First-principles data

formula, case, method, remark, calculated band gap at Γ of the host cell before the molecule is added [eV], calculated Γ-point band gap of the supercell in the pre-reaction complex [eV]
glassy InGaZnO4, "reaction In-O + H2S → In-SH + H-O of one molecule with one In-O bond, at one 2.09 Å bond chosen for a low-lying TS, where the attacked In has 5 O neighbors and the leaving O has 1 Zn and 2 In, at 93° and 132° to the bond", PBE0-D3(BJ) on r2SCAN+rVV10 geometries, a learned potential made the glass, 3.42, 3.14